When CoNi5Al9 [R3] is calculated with optB88-vdW (remark: doubtful: it includes the strain energy of another functional's geometry), the energy of mixing from Co2Al3 and Ni2Al3 in the P-3m1 structure is -5.912 meV/atom.